## (Li, Hf)-codoped w-AlN with Li on 2.08% and Hf on 4.17% of cation sites, σ = 0, single SQS configuration, Al45Hf2LiN48
r²SCAN+rVV10 results
N effective coordination number: 4.0
d_mean(N), bond length: 1.898 Å

## Ca/Ta co-substituted GaN in the layered hexagonal phase, kept flat, with cation-site fractions of 33.3% and 16.7%, respectively, σ = 0, single SQS configuration, Ga24Ca16Ta8N48
r²SCAN+rVV10 results
N effective coordination number: 3.7
d_mean(N), bond length: 2.066 Å

## Ga-substituted wurtzite Al0.67Sc0.33N (16.7% cation-site substitution), (0001) thin film under +1% biaxial strain, one quasirandom Al24Sc16Ga8N48 supercell
r²SCAN+rVV10 results
N effective coordination number: 3.8
d_mean(N), bond length: 1.963 Å

## layered hexagonal (held flat) Al0.67Sc0.33N with In on 8.33% of the cation sites, stress-free, one quasi-random Al28Sc16In4N48 cell
r²SCAN+rVV10 results
N effective coordination number: 4.5
d_mean(N), bond length: 2.033 Å

## (Zn, Ge)-codoped w-GaN with Zn on 16.7% and Ge on 16.7% of cation sites, σ = 0, single SQS configuration, Ga32Zn8Ge8N48
r²SCAN+rVV10 results
N effective coordination number: 3.9
d_mean(N), bond length: 1.937 Å

## wurtzite GaN with Mg on 8.33% of the cation sites and Zr on 8.33% of the cation sites, stress-free, one quasi-random Ga40Mg4Zr4N48 cell
r²SCAN+rVV10 results
N effective coordination number: 3.9
d_mean(N), bond length: 1.966 Å

## zb-Al0.67Sc0.33N:Ti with Ti on 18.8% of cation sites and compensating cation vacancies on 6.25%, σ = 0, single SQS configuration, Al20Sc16Ti9N48
r²SCAN+rVV10 results
N effective coordination number: 3.5
d_mean(N), bond length: 1.949 Å

## rock salt-type GaN:Ca,Nb (4.17% Ca, 2.08% Nb, relative to all cations), σ = 0, single SQS configuration, Ga45Ca2NbN48
r²SCAN+rVV10 results
N effective coordination number: 5.8
d_mean(N), bond length: 2.115 Å

## Mg/Ti co-substituted GaN in the layered hexagonal phase, kept flat, with cation-site fractions of 16.7% and 16.7%, respectively, σ = 0, single SQS configuration, Ga32Mg8Ti8N48
r²SCAN+rVV10 results
N effective coordination number: 4.1
d_mean(N), bond length: 1.993 Å

## zinc blende GaN with Zn on 6.25% of the cation sites and Mo on 2.08% of the cation sites, stress-free, one quasi-random Ga44Zn3MoN48 cell
r²SCAN+rVV10 results
N effective coordination number: 4.0
d_mean(N), bond length: 1.946 Å

## wurtzite AlN with Mg on 16.7% of the cation sites and Ti on 16.7% of the cation sites, (0001) film at +2% biaxial strain, one quasi-random Al32Mg8Ti8N48 cell
r²SCAN+rVV10 results
N effective coordination number: 3.8
d_mean(N), bond length: 1.930 Å

## (Li, P)-codoped w-GaN with Li on 8.33% and P on 8.33% of cation sites, σ = 0, single SQS configuration, Ga40Li4P4N48
r²SCAN+rVV10 results
N effective coordination number: 3.5
d_mean(N), bond length: 1.882 Å

## zinc blende AlN with Mg on 25% of the cation sites and Si on 25% of the cation sites, stress-free, one quasi-random Al24Mg12Si12N48 cell
r²SCAN+rVV10 results
N effective coordination number: 3.6
d_mean(N), bond length: 1.862 Å

## P21/c-phase HfO2 with 12.5% of the cation sites taken by Ta and 6.25% of the anion sites taken by N, σ = 0, single SQS configuration, Hf28Ta4O60N4
r²SCAN+rVV10 results
N effective coordination number: 3.8
d_mean(N), bond length: 2.114 Å

## Ca+Zr co-substituted AlN in the zinc blende structure (cation site fractions: Ca 12.5%, Zr 12.5%), σ = 0, single SQS configuration, Al36Ca6Zr6N48
r²SCAN+rVV10 results
N effective coordination number: 3.6
d_mean(N), bond length: 1.935 Å

## rock salt-type AlN:Zn,Hf (25% Zn, 25% Hf, relative to all cations), σ = 0, single SQS configuration, Al24Zn12Hf12N48
r²SCAN+rVV10 results
N effective coordination number: 5.6
d_mean(N), bond length: 2.111 Å

## polar o-ZrO2 co-doped with cation-site Ta (3.12%) and anion-site N (1.56%), σ = 0, single SQS configuration, Zr31TaO63N
r²SCAN+rVV10 results
N effective coordination number: 3.6
d_mean(N), bond length: 2.107 Å

## (Zn, Si)-codoped w-AlN with Zn on 16.7% and Si on 16.7% of cation sites, (0001) thin film under -2% biaxial strain, one quasirandom Al32Zn8Si8N48 supercell
r²SCAN+rVV10 results
N effective coordination number: 3.7
d_mean(N), bond length: 1.850 Å

## P21/c-phase HfO2 with 3.12% of the cation sites taken by Nb and 1.56% of the anion sites taken by N, σ = 0, single SQS configuration, Hf31NbO63N
r²SCAN+rVV10 results
N effective coordination number: 3.5
d_mean(N), bond length: 2.103 Å

## (Mg, Hf)-codoped w-AlN with Mg on 16.7% and Hf on 16.7% of cation sites, (0001) thin film under -2% biaxial strain, one quasirandom Al32Mg8Hf8N48 supercell
r²SCAN+rVV10 results
N effective coordination number: 3.8
d_mean(N), bond length: 1.924 Å

## zinc blende AlN with Mg on 12.5% of the cation sites and Mo on 4.17% of the cation sites, stress-free, one quasi-random Al40Mg6Mo2N48 cell
r²SCAN+rVV10 results
N effective coordination number: 3.8
d_mean(N), bond length: 1.903 Å

## layered hexagonal (held flat) GaN with Zn on 4.17% of the cation sites and Ta on 2.08% of the cation sites, stress-free, one quasi-random Ga45Zn2TaN48 cell
r²SCAN+rVV10 results
N effective coordination number: 3.5
d_mean(N), bond length: 1.939 Å

## Al-substituted wurtzite Ga0.75Sc0.25N (25% cation-site substitution), σ = 0, single SQS configuration, Ga24Sc12Al12N48
r²SCAN+rVV10 results
N effective coordination number: 3.9
d_mean(N), bond length: 1.962 Å

## Sr/Ti co-substituted GaN in the layered hexagonal phase, kept flat, with cation-site fractions of 8.33% and 8.33%, respectively, σ = 0, single SQS configuration, Ga40Sr4Ti4N48
r²SCAN+rVV10 results
N effective coordination number: 3.5
d_mean(N), bond length: 1.974 Å